First-principles data

[r2SCAN] amorphous InGaZnO4, In atom (bonded to 6 O; 3.53 Å from the defect) at interstitial H (charge -1; as a hydroxyl; nearest metals Ga at 2.2 Å, Ga at 2.5 Å, Ga at 2.7 Å, Zn at 2.8 Å and In at 3.0 Å) (remark: such values missed their lab check, which had only other elements; a learned potential made the glass; metals trap two of the electrons, and in HSE06 such forms are almost never as stable as charge +1; includes a lasting rearrangement of the glass): ¹¹⁵In quadrupole coupling C_Q (eQV_zz/h) = -135 MHz, asymmetry parameter of the nuclear quadrupole interaction = 0.74
[PBEsol (partly with r2SCAN force constants) + T-matrix and Boltzmann transport] alpha-Al2O3 [R-3c], W on Al's site, charge +3, no free-carrier scattering, 1e20 defects/cm³, averaged over directions (remark: the same calculation in r2SCAN missed its lab check on dopants that give free carriers; the defect's scattering is probably a little low): lattice thermal conductivity κL at 300 K for a boundary mean free path of 20 nm = 9.42 W/(m K), lattice thermal conductivity κL at 300 K for a boundary mean free path of 100 nm = 13.5 W/(m K), lattice thermal conductivity κL at 300 K for a boundary mean free path of 1000 nm = 18.2 W/(m K)
[r2SCAN+rVV10] fluorinated wurtzite ZnO(10-10), with 11.9 F per nm², surface Zn atom (bonded to 3 O and F; 2.6 Å below the surface's top heavy atom; one of 4 alike) (remark: the surface is metastable, as it has a lower form): shortest Zn-O bond distance = 1.87 angstrom, max. Zn-O bond distance = 1.98 angstrom, Zn–F bond length = 2.05 angstrom
[PBEsol + Landauer transport] W2N (fcc metal with ordered N in half of its octahedral holes)(001) / bcc W(110) junction, stack given from the bottom upwards, 3:8 matched surface cells, coherency strain up to 2.3%, azimuthal misorientation 8° between successive crystals' close-packed rows (remark: the same calculation in r2SCAN missed its lab check on sharp joins of pure metals; an idealized interface; may not be converged; a lower structure may exist): area-specific resistance = 2.96 fΩ m², mode-averaged reflection probability of electrons injected from the bottom W₂N electrode = 68.2 %, average electron reflection coefficient, incident from the top W = 73.6 %, Landauer–Büttiker conductance per unit area = 0.2392 ×10¹⁵ S/m²
[r2SCAN] NiSi [Pnma, No. 62], (001)-oriented surface, MnP-type structure, axes b < a < c, 16.7 Å slab, cut between atomic planes 0.93 Å apart, with Si outermost on both sides, reconstructed in a cell of 5.11 × 6.69 Å, for the Si atom 0.36 Å below the outermost atom: Bader charge = 0.44 e, nearest Si–Ni separation = 2.23 angstrom
[PBEsol (partly with r2SCAN force constants) + T-matrix and Boltzmann transport] zinc-blende GaP [F-43m], interstitial O, neutral, 1e20 defects/cm³ (remark: the same calculation in r2SCAN missed its lab check; rough, as an atom is too loosely held to be harmonic): lattice thermal conductivity κL at 300 K for a boundary mean free path of 20 nm = 6.74 W/(m K), lattice thermal conductivity κL at 300 K for a boundary mean free path of 100 nm = 15.1 W/(m K), lattice thermal conductivity κL at 300 K for a boundary mean free path of 1000 nm = 31.3 W/(m K)
[PBEsol] single copper adatom at an A-type step, with its square microfacet, on Al(111): total-energy difference, adatom at the base of the step minus adatom on the terrace = -0.975 eV
[DD-RSH-CAM] α-SnO [P4/nmm], interstitial Co (remark: a lower state may be missing; a charge may not be stable; a further charge may be stable; this method missed its lab check): highest stable charge state = 2 e
[RPBE ΔSCF on r2SCAN+rVV10 geometries] pristine tungsten (110) substrate, N atom (in C2H6N; bonded to 2 C, and to 2 W of the surface; one of 2 alike) of reacted Sn(NMe2)4 (split into C4H12N2Sn (on W) and 2 × C2H6N (on W)), coverage 0.88 × 10¹⁴ cm⁻² (remark: its lab check passed, but had no case like this; other products may be lower): binding energy Eb of the nitrogen 1s level with respect to the Fermi energy after calibration to one experimental line = 398.63 eV
[r2SCAN+rVV10] polar orthorhombic (Pca21) Hf0.5Zr0.5O2 with Ba on 3.12% of the cation sites and compensating vacancies on 1.56% of the O sites, (111) film at -1% biaxial strain, one quasi-random Zr16Hf15BaO63 cell: O effective coordination number = 3.3, mean O bond length = 2.130 angstrom
[ωB97M-V//ωB97X-D3(BJ)] gaseous PHBr⁻, anion of: bromohydridophosphorus: ground-state 2S + 1 value = 1
[r2SCAN+rVV10//rev-vdW-DF2] reaction TiCl2* + H* → TiCl* + HCl* on Si/Ti-terminated C54-TiSi2(131) (axes a < b < c) (remark: the same calculation in rev-vdW-DF2 missed its lab check; freeing the products takes more than this barrier; the saddle is mainly another motion than the bond's breaking; a reactant or product has no intact minimum): activation barrier with respect to the separately adsorbed reactants = 3.02 eV
[ωB97M-V//ωB97X-D3(BJ)] gaseous Ga(OEt), name: ethoxogallium: O(2p) character of the hole left by vertical ionisation = 44 %, Ga(4s) character of the hole left by vertical ionisation = 30 %, Ga(4p) character of the hole left by vertical ionisation = 11 %, C(2p) character of the hole left by vertical ionisation = 8 %, √⟨r²⟩ of the orbital emptied upon vertical ionization = 1.9 angstrom
[transition-state theory on CCSD(T)//PBE0-D3(BJ)] the gas-phase reaction Ag(iPr-amd) + H2O → Ag(OH) + HiPr-amd, iPr-amd: N,N'-diisopropylacetamidinato (remark: not checked against measurements; the saddle lies below the separated products; the reactants first form a complex; the barrier from the reactants' complex may be much higher): lg(k′/s⁻¹) at 200 °C and 100 Pa coreactant partial pressure, pseudo-first-order = 0.7, lg(k′/s⁻¹) at 300 °C and 100 Pa coreactant partial pressure, pseudo-first-order = 2.0, lg(k′/s⁻¹) at 400 °C and 100 Pa coreactant partial pressure, pseudo-first-order = 2.9
[DLPNO-CCSD(T)/CBS//B3LYP-D4 plus ωB97M-V/SMD solvation] F⁻-mediated splitting of SiHF₂-GeH₃ (SiGe model cluster) at its Si–Ge bond under aqueous conditions, 3 extra explicit H2O, [etchant] = 1 M, associative pathway (remark: this method missed its lab check; no saddle was found, so a constrained structure stands in for it; in ωB97M-V/SMD it lies below a neighboring minimum, so is no barrier from that side): relative Gibbs energy of TS1 (Si-F formation, 25 °C, separated reactants taken as zero) = 29.7 kJ mol⁻¹
[detailed balance with unit sticking on rev-vdW-DF2] CH₃NH₂ on N/Ti-terminated TiN(100) (remark: this method missed its lab check on binding energies): log10 k_des (s⁻¹) at 200 °C = 6.7, log10 k_des (s⁻¹) at 300 °C = 8.3, log10 k_des (s⁻¹) at 400 °C = 9.5
[r2SCAN] MgO [Fm-3m], Zr on Mg's site, in its lowest form at each charge (remark: not checked against measurements): relaxation volume ΔV_rel of the 0 charge state = 10.7 Å3
[rev-vdW-DF2] otherwise clean Si(001)-2×1, band of the twist of SiH2 bonded to two Si (mixed with the motion of the slab's own bonds; one mode per cell) at the reacting site before the step SiH2* → Si* + H2(g) (bridging the two atoms of one dimer (Si and Si)), 2.4 nm² cell: ν̃_harm = 534 cm⁻¹
[RPBE//rev-vdW-DF2] CHNH₂* dissociation to CHNH* + H* on the RhAl(110) surface exposing both Al and Rh (remark: not checked against measurements): reaction energy for separately adsorbed reactants and products = -0.12 eV
[transition-state theory on HSE06-D3(BJ)//r2SCAN+rVV10 with a ωB97M-V cluster correction] α-cristobalite SiO2(101) with 4.9 F per nm², etch step (*O)SiF3 + H(g) → *O• + SiHF3(g) (H• breaking the last Si-O back bond, from the Si side; once the site has reacted with 2 HF), 1.63 nm² cell (remark: r2SCAN+rVV10 missed its lab check on barriers; semilocal DFT tends to lower or remove radicals' barriers): log10(rate/s⁻¹) per free site, from the gas at 1 Torr and 25 °C = -39.0, log10(rate/s⁻¹) per free site, from the gas at 1 Torr and 250 °C = -20.1, log10(rate/s⁻¹) per free site, from the gas at 1 Torr and 600 °C = -10.2
[HSE06 ΔSCF on r2SCAN geometries] AlN, nitrogen-site arsenic (As(N)), charge 0, atom: Al with 3 N at 1.87 to 1.88 Å and 1 As at 2.23 Å, 2.2 Å from the defect (remark: such values missed their lab check, which had only other elements): Al 2p core-electron binding energy shift (ΔCEBE) relative to the pristine lattice = -0.48 eV
[LAK + Landauer transport] RuAl (CsCl prototype) with Ru replaced by Ni at the Σ5 [001](310) STGB, solute concentration per unit boundary area: 3.55 nm⁻² (remark: the same calculation in r2SCAN missed its lab check on pure metals' clean boundaries; the solute hardly binds there; the solute's site lies off the boundary plane; may not be converged): RA_doped − RA_clean = 0.080 fΩ m², area-specific resistance = 2.65 fΩ m², average probability of electron reflection = 77.5 %, Landauer–Büttiker conductance per unit area = 0.2927 ×10¹⁵ S/m²
[r2SCAN] zinc-blende Si₀.₅Ge₀.₅ [F-43m, No. 216], silicon-site antimony (Sb(Si)), ordered alloy, ground-state structure in each charge state (remark: not checked against measurements): relaxation volume at charge +1, Fermi level at the top of the valence band = 13.9 Å3, V_rel (q = +1, EF = CBM) = 11.1 Å3, slope of defect formation energy vs. (001) biaxial tensile strain, charge state +1, Fermi level at VBM = -95 meV/%, strain derivative of the defect formation energy under uniaxial tension along [110], charge state +1, Fermi level at the VBM = -46 meV/%
[r2SCAN] amorphous multicomponent oxide with In, Ga and Zn cations in a mole ratio of 2:3:1, Zn atom (bonded to 4 O at 1.92 to 2.24 Å), sample 2, generated by quenching, no defect introduced (remark: such values missed their lab check; a learned potential made the glass): zinc-67 quadrupolar coupling C_Q = 29.0 MHz, asymmetry parameter of the nuclear quadrupole interaction = 0.53